We ran PBEsol on rescaled r2SCAN geometries (VASP) on substitutional S on the C site at the (4,4) quadruple Shockley stacking fault on the (0001) plane in SiC (space group P63mc, No. 186) (4H polytype, Zhdanov notation read towards the Si face, charge state 0) (remark: not checked against measurements; the charge may not stay on the guest; a lower structure may be missing) and found that its E_seg (site nearest the SF plane vs. bulk h site, negative = bound) is -0.678 eV and its segregation energy E_seg for the most favorable site near the fault (referenced to the hexagonal site in the bulk, negative values indicate attraction) is -0.906 eV.